Computed values

With r2SCAN with semicore states, we obtain for a Ga atom (bonded to 4 O at 1.83 to 1.87 Å) (the higher in coupling of 2 such) in amorphous InGaZnO4 of low density (4.75 g/cm³) (defect-free, quenched sample 5) (remark: such values missed their lab check; a learned potential made the glass) a quadrupole coupling C_Q of ⁷¹Ga of 8.4 MHz.